Calculated properties

crystal & case & method & remark & quadrupole coupling C_Q of ¹⁷O [MHz] \\
\hline
InGaZnO4 (amorphous, quench rate = 3 K/ps) & O atom (bonded to 1 In, 1 Ga and 2 Zn; 2.82 Å from the defect) at interstitial H (charge +1; as a hydroxyl; nearest metals Ga at 2.3 Å, Zn at 2.4 Å, Zn at 2.5 Å, Ga at 2.6 Å and Zn at 3.2 Å) & LAK on r2SCAN geometries & such values missed their lab check; a learned potential made the glass & 2.35 \\